DFT results

Compound & Space group & Case & Method & Remark & Result \\
\hline
Sc₇Mg₅ & Cm, #8 & - & r2SCAN & - & atomic volume 24.1 Å^3/atom \\
Ag₂HgGeSe₂S₂ & C2, #5 & neutral vacancy on the Ag sublattice (V_Ag), Ag-rich & r2SCAN & - & defect formation energy 0.62 eV \\
Ca2Nd2FeNb3O14 & P2/c & interstitial H & r2SCAN+U & 4f moments left out & binding energy of a single interstitial H atom -0.16 eV; partial atomic volume of a single added H atom 7.6 Å3; H-induced change in net cell magnetic moment (one atom added) 1 Bohr magnetons \\
CuPdS₂ & Pmna, #53 & (011)-oriented surface & r2SCAN & - & surface energy 0.58 J m⁻² \\